Simulation summary

HSEsol run on orthorhombic Al7BSb8 (space group Imm2) (remark: doubtful: it includes the strain energy of another functional's geometry) finished: E_mix (ref. AlSb and BSb, both P42/mnm) = 68.83 meV atom⁻¹